{"formula": "CoCu2Pt", "sg": "I-4m2", "xc": "DFT (PBEsol)", "density of electronic states g(E) within roughly 0.4 eV on either side of the Fermi level [states/eV per atom]": 0.982, "spin polarization P close to the Fermi level [%]": -63.82, "Voigt–Reuss–Hill shear modulus [GPa]": 72.25, "isotropic Young's modulus in the Voigt–Reuss–Hill (VRH) scheme [GPa]": 194.4, "largest local spin magnetic moment μ_spin [μB]": 1.739, "mixing energy relative to PtCu3 and PtCo3 in the I4/mmm structure [meV/atom]": 97.86}
{"formula": "RuSe8Ta3", "sg": "Cm", "case": "neutral Ta self-interstitial (Ta_{i}), 24 atoms/cell", "xc": "r²SCAN+rVV10", "density of electronic states g(E) within roughly 0.4 eV on either side of the Fermi level [states/eV per atom]": 0.383}
{"formula": "Ba9SrCa2", "sg": "P4/mmm", "case": "neutral C interstitial, 24-atom cell", "xc": "WC", "density of electronic states g(E) within roughly 0.4 eV on either side of the Fermi level [states/eV per atom]": 1.199}
{"formula": "AlAu2Pd3", "sg": "Cmmm", "case": "substitutional Zn impurity at the Pd site (ZnPd) (13-fold site), Zn doping level: 16.7%", "xc": "r²SCAN+SOC", "density of electronic states g(E) within roughly 0.4 eV on either side of the Fermi level [states/eV per atom]": 0.289}
{"formula": "AgPt3Zn2", "sg": "P4/mmm", "xc": "v2-sregTM", "density of electronic states g(E) within roughly 0.4 eV on either side of the Fermi level [states/eV per atom]": 0.297}
{"formula": "molybdenum", "xc": "MS2", "density of electronic states g(E) within roughly 0.4 eV on either side of the Fermi level [states/eV per atom]": 0.649}
{"formula": "Pt6RhRu", "sg": "P4/mmm", "case": "neutral Ru vacancy defect (VRu), 32 atoms/cell", "xc": "r2SCAN meta-GGA", "density of electronic states g(E) within roughly 0.4 eV on either side of the Fermi level [states/eV per atom]": 1.452}
{"formula": "Nb", "sg": "Im-3m", "case": "Ba substituting for Nb, 3.12% Ba", "xc": "HSE06 hybrid DFT", "density of electronic states g(E) within roughly 0.4 eV on either side of the Fermi level [states/eV per atom]": 1.092}
{"formula": "Ge3Ti4W", "sg": "I4/mcm", "xc": "HSE12s", "density of electronic states g(E) within roughly 0.4 eV on either side of the Fermi level [states/eV per atom]": 0.447}
{"formula": "ordered Hf0.5Zr4.5Ga3O", "sg": "Amm2", "case": "two dopants in close proximity", "xc": "DFT (PBEsol)", "density of electronic states g(E) within roughly 0.4 eV on either side of the Fermi level [states/eV per atom]": 0.610, "defect–defect interaction energy (negative if attractive) [eV]": -0.002}
{"formula": "HfN6Ti3Zr2", "sg": "P2/m", "case": "substitutional B impurity at the N site (BN) (next to 4 Ti and 2 Zr), sublattice concentration 1/12", "xc": "SG4", "density of electronic states g(E) within roughly 0.4 eV on either side of the Fermi level [states/eV per atom]": 0.393}
{"formula": "CaIn2", "sg": "P63/mmc", "xc": "r2SCAN meta-GGA", "density of electronic states g(E) within roughly 0.4 eV on either side of the Fermi level [states/eV per atom]": 0.147}
{"formula": "Hf2NiPdTi2", "sg": "Pmn21", "xc": "r2SCAN meta-GGA", "density of electronic states g(E) within roughly 0.4 eV on either side of the Fermi level [states/eV per atom]": 0.908, "mixing energy relative to HfTiNi and HfTiPd in the Pnma structure [meV/atom]": 7.598}
{"formula": "CaP2Ru2", "sg": "I4/mmm", "xc": "HISS", "density of electronic states g(E) within roughly 0.4 eV on either side of the Fermi level [states/eV per atom]": 0.202}
{"formula": "americium(III) chloride", "sg": "P63/m", "xc": "PBEsol+SOC", "remark": "doubtful", "density of electronic states g(E) within roughly 0.4 eV on either side of the Fermi level [states/eV per atom]": 1.228}
{"formula": "GeSi4Sn", "sg": "P3m1", "case": "neutral Si-on-Sn antisite defect (SiSn) (next to 3 Ge and 1 Si), 36 atoms/cell", "xc": "r2SCAN meta-GGA", "density of electronic states g(E) within roughly 0.4 eV on either side of the Fermi level [states/eV per atom]": 0.040}